orthorhombic PtRhRu2 [Pmma, No. 51] by r²SCAN => V_zz at the Rh nucleus 1.87 ×10²¹ V/m², asymmetry parameter η of the Rh EFG tensor 0.21
monoclinic MgCa2Si2 [C2/m, No. 12] by r²SCAN => ω_p 1.15 eV, Fermi-surface rms average of v_F 2.44 ×10⁵ m/s, ρλ 103 ×10⁻¹⁶ Ω m², ω_p,min 0.85 eV, ω_p,max 1.27 eV, best-axis ρλ 89.4 ×10⁻¹⁶ Ω m²
tetragonal Al2Cu2Ca [I4/mmm, No. 139] by r²SCAN => 450 nm reflectance 57 %, 550 nm reflectance 69 %, 633 nm reflectance 68 %, 650 nm reflectance 66 %
Ca2CuAg [P4/mmm] by r²SCAN => Ca 3d partial density of states at the Fermi level per eV per Ca atom 0.81, Cu 3d partial density of states at the Fermi level per eV per Cu atom 0.063, Ag 4d partial density of states at the Fermi level per eV per Ag atom 0.031